Compound & System & Functional & Remark & Result \\
\hline
reaction of MoO(CH$_{3}$O)Cl$_{3}$ with CH$_{3}$OH to form MoO(CH$_{3}$O)$_{2}$Cl$_{2}$ and HCl in the gas phase & - & ωB97M-V//ωB97X-D3(BJ) & - & Eckart tunneling factor at the highest transition state (100 °C) 1; Eckart tunneling factor at the highest transition state (200 °C) 1; Eckart tunneling factor at the highest transition state (300 °C) 1; Eckart tunneling factor at the highest transition state (400 °C) 1 \\
the gas-phase protolysis AlF3 + PH3 → Al(PH2)F2 + HF & - & ωB97M-V//ωB97X-D3(BJ) & - & Eckart tunneling factor at the highest transition state (100 °C) 1; Eckart tunneling factor at the highest transition state (200 °C) 1; Eckart tunneling factor at the highest transition state (300 °C) 1; Eckart tunneling factor at the highest transition state (400 °C) 1 \\
gas-phase oxidative addition Ru(Me-amd)2(CO) + CH4 → RuH(Me-amd)2(CH3)(CO) & Me-amd: N,N'-dimethylacetamidinate & ωB97M-V//ωB97X-D3(BJ) & - & Eckart tunneling factor at the highest transition state (100 °C) 1; Eckart tunneling factor at the highest transition state (200 °C) 1; Eckart tunneling factor at the highest transition state (300 °C) 1; Eckart tunneling factor at the highest transition state (400 °C) 1 \\
gas-phase silylation reaction WBr5 + SiH2Cl2 → W(SiHCl2)Br4 + HBr & - & ωB97M-V//ωB97X-D3(BJ) & - & Eckart tunneling factor at the highest transition state (100 °C) 1; Eckart tunneling factor at the highest transition state (200 °C) 1; Eckart tunneling factor at the highest transition state (300 °C) 1; Eckart tunneling factor at the highest transition state (400 °C) 1 \\
reaction of SiH$_{2}$I$_{2}$ with SiHCl$_{3}$ to form SiH$_{2}$ISiCl$_{3}$ and HI in the gas phase & - & ωB97M-V//ωB97X-D3(BJ) & - & Eckart tunneling factor at the highest transition state (100 °C) 1.5; Eckart tunneling factor at the highest transition state (200 °C) 1.3; Eckart tunneling factor at the highest transition state (300 °C) 1.2; Eckart tunneling factor at the highest transition state (400 °C) 1.1 \\
gas-phase reaction MoCp2 + B(OH)(OSiH3)2 → MoH(OB(OSiH3)2)Cp2 & second reactant: a molecular model of boron's hydroxyl; surface modeled: silica & ωB97M-V//ωB97X-D3(BJ) & - & Eckart tunneling factor at the highest transition state (100 °C, singlet path) 3.7; Eckart tunneling factor at the highest transition state (200 °C, singlet path) 2.2; Eckart tunneling factor at the highest transition state (300 °C, singlet path) 1.7; Eckart tunneling factor at the highest transition state (400 °C, singlet path) 1.4 \\
reaction of SiH(CH$_{3}$)$_{3}$ with PH$_{3}$ to form CH$_{3}$SiH(CH$_{3}$)PH$_{2}$ and CH$_{4}$ in the gas phase & - & ωB97M-V//ωB97X-D3(BJ) & - & Eckart tunneling factor at the highest transition state (100 °C) 2.6; Eckart tunneling factor at the highest transition state (200 °C) 1.7; Eckart tunneling factor at the highest transition state (300 °C) 1.4; Eckart tunneling factor at the highest transition state (400 °C) 1.3 \\
gas-phase reaction MoCp2 + SiH(OSiH3)3 → MoH(Si(OSiH3)3)Cp2 & second reactant: a molecular model of a hydride; surface modeled: silica & ωB97M-V//ωB97X-D3(BJ) & spin-contaminated & Eckart tunneling factor at the highest transition state (100 °C, singlet path) 1; Eckart tunneling factor at the highest transition state (200 °C, singlet path) 1; Eckart tunneling factor at the highest transition state (300 °C, singlet path) 1; Eckart tunneling factor at the highest transition state (400 °C, singlet path) 1 \\
gas-phase ligand exchange Rh(hfac)(CO)2 + SiH(CH3)3 → RhH(CO)2 + Si(CH3)3(OC(CF3)(CHC(CF3)(O))) & hfac: hexafluoroacetylacetonate & ωB97M-V//ωB97X-D3(BJ) & - & Eckart tunneling factor at the highest transition state (100 °C) 1; Eckart tunneling factor at the highest transition state (200 °C) 1; Eckart tunneling factor at the highest transition state (300 °C) 1; Eckart tunneling factor at the highest transition state (400 °C) 1 \\
ligand redistribution IrCl(CO)$_{3}$(g) + Si$_{2}$H$_{6}$(g) → IrH(CO)$_{3}$(g) + SiH$_{3}$SiH$_{2}$Cl(g) & - & ωB97M-V//ωB97X-D3(BJ) & - & Eckart tunneling factor at the highest transition state (100 °C) 1; Eckart tunneling factor at the highest transition state (200 °C) 1; Eckart tunneling factor at the highest transition state (300 °C) 1; Eckart tunneling factor at the highest transition state (400 °C) 1 \\
gas-phase ligand exchange TaCp(CO)4 + AlH3 → TaH(CO)4 + AlH2Cp & - & ωB97M-V//ωB97X-D3(BJ) & - & Eckart tunneling factor at the highest transition state (100 °C) 1; Eckart tunneling factor at the highest transition state (200 °C) 1; Eckart tunneling factor at the highest transition state (300 °C) 1; Eckart tunneling factor at the highest transition state (400 °C) 1 \\
gas-phase abstraction Ru(cod)(CO)3 + NH2 → Ru(cyclo[CH2CH2CHCHCH2CHCHCH])(CO)3 + NH3 & cod: 1,5-cyclooctadiene & ωB97M-V//ωB97X-D3(BJ) & - & Eckart tunneling factor at the highest transition state (100 °C) 3; Eckart tunneling factor at the highest transition state (200 °C) 2; Eckart tunneling factor at the highest transition state (300 °C) 1.6; Eckart tunneling factor at the highest transition state (400 °C) 1.4 \\
the gas-phase oxidative addition IrCl3 + HI → IrHCl3I & - & ωB97M-V//ωB97X-D3(BJ) & - & Eckart tunneling factor at the highest transition state (100 °C) 1; Eckart tunneling factor at the highest transition state (200 °C) 1; Eckart tunneling factor at the highest transition state (300 °C) 1; Eckart tunneling factor at the highest transition state (400 °C) 1 \\
reaction of BBr$_{3}$ with SiHCl$_{3}$ to form BBr$_{2}$SiCl$_{3}$ and HBr in the gas phase & - & ωB97M-V//ωB97X-D3(BJ) & - & Eckart tunneling factor at the highest transition state (100 °C) 1.4; Eckart tunneling factor at the highest transition state (200 °C) 1.2; Eckart tunneling factor at the highest transition state (300 °C) 1.1; Eckart tunneling factor at the highest transition state (400 °C) 1.1 \\
the gas-phase ligand exchange ZrH2F2 + SiH4 → ZrH3F + SiH3F & - & ωB97M-V//ωB97X-D3(BJ) & - & Eckart tunneling factor at the highest transition state (100 °C) 1; Eckart tunneling factor at the highest transition state (200 °C) 1; Eckart tunneling factor at the highest transition state (300 °C) 1; Eckart tunneling factor at the highest transition state (400 °C) 1 \\
the gas-phase oxidative addition Ru(CH2CHCHCH2)(CO)2 + H2O → RuH(CH2CHCHCH2)(OH)(CO)2 & - & ωB97M-V//ωB97X-D3(BJ) & - & Eckart tunneling factor at the highest transition state (100 °C) 2.4; Eckart tunneling factor at the highest transition state (200 °C) 1.7; Eckart tunneling factor at the highest transition state (300 °C) 1.4; Eckart tunneling factor at the highest transition state (400 °C) 1.3 \\
reaction of TaCl$_{4}$F with HF to form TaCl$_{3}$F$_{2}$ and HCl in the gas phase & - & ωB97M-V//ωB97X-D3(BJ) & - & Eckart tunneling factor at the highest transition state (100 °C) 1; Eckart tunneling factor at the highest transition state (200 °C) 1; Eckart tunneling factor at the highest transition state (300 °C) 1; Eckart tunneling factor at the highest transition state (400 °C) 1 \\
Mo(N(CH$_{3}$)$_{2}$)4(g) + CH$_{3}$(g) → Mo(CH$_{3}$NCH$_{2}$)(N(CH$_{3}$)$_{2}$)3(g) + CH$_{4}$(g) & - & ωB97M-V//ωB97X-D3(BJ) & - & Eckart tunneling factor at the highest transition state (100 °C) 2.4; Eckart tunneling factor at the highest transition state (200 °C) 1.7; Eckart tunneling factor at the highest transition state (300 °C) 1.5; Eckart tunneling factor at the highest transition state (400 °C) 1.3 \\
Sn(CH$_{2}$)(CH$_{3}$)$_{3}$ + NH$_{3}$ abstraction channel of the gas-phase Sn(CH$_{3}$)$_{4}$ + NH$_{2}$ reaction & - & ωB97M-V//ωB97X-D3(BJ) & - & Eckart tunneling factor at the highest transition state (100 °C) 10; Eckart tunneling factor at the highest transition state (200 °C) 4; Eckart tunneling factor at the highest transition state (300 °C) 2.6; Eckart tunneling factor at the highest transition state (400 °C) 2 \\
gas-phase reaction of the precursor Ir(C$_{2}$H$_{4}$)(acac) with the co-reactant CH$_{4}$, giving IrH(C$_{2}$H$_{4}$)(acac)(CH$_{3}$) by oxidative addition & acac: acetylacetonate & ωB97M-V//ωB97X-D3(BJ) & - & Eckart tunneling factor at the highest transition state (100 °C) 1; Eckart tunneling factor at the highest transition state (200 °C) 1; Eckart tunneling factor at the highest transition state (300 °C) 1; Eckart tunneling factor at the highest transition state (400 °C) 1 \\
the gas-phase protolysis Ta(CH3)2Cl3 + HCl → Ta(CH3)Cl4 + CH4 & - & ωB97M-V//ωB97X-D3(BJ) & - & Eckart tunneling factor at the highest transition state (100 °C) 1.1; Eckart tunneling factor at the highest transition state (200 °C) 1.1; Eckart tunneling factor at the highest transition state (300 °C) 1.1; Eckart tunneling factor at the highest transition state (400 °C) 1 \\
gas-phase protolysis Pt(MeCp)(CH3)2F + HF → Pt(MeCp)(CH3)F2 + CH4 & - & ωB97M-V//ωB97X-D3(BJ) & - & Eckart tunneling factor at the highest transition state (100 °C) 1.3; Eckart tunneling factor at the highest transition state (200 °C) 1.2; Eckart tunneling factor at the highest transition state (300 °C) 1.1; Eckart tunneling factor at the highest transition state (400 °C) 1.1 \\
gas-phase reaction MoCp2 + Si(NH2)(OSiH3)3 → MoH(NHSi(OSiH3)3)Cp2 & second reactant: a molecular model of an amino group on oxide; surface modeled: silicon oxynitride & ωB97M-V//ωB97X-D3(BJ) & - & Eckart tunneling factor at the highest transition state (100 °C, singlet path) 3.5; Eckart tunneling factor at the highest transition state (200 °C, singlet path) 2.1; Eckart tunneling factor at the highest transition state (300 °C, singlet path) 1.6; Eckart tunneling factor at the highest transition state (400 °C, singlet path) 1.4 \\
ligand redistribution SiH$_{2}$I$_{2}$(g) + Al(CH$_{3}$)$_{2}$Cl(g) → SiHClI$_{2}$(g) + AlH(CH$_{3}$)$_{2}$(g) & - & ωB97M-V//ωB97X-D3(BJ) & - & Eckart tunneling factor at the highest transition state (100 °C) 1; Eckart tunneling factor at the highest transition state (200 °C) 1; Eckart tunneling factor at the highest transition state (300 °C) 1; Eckart tunneling factor at the highest transition state (400 °C) 1 \\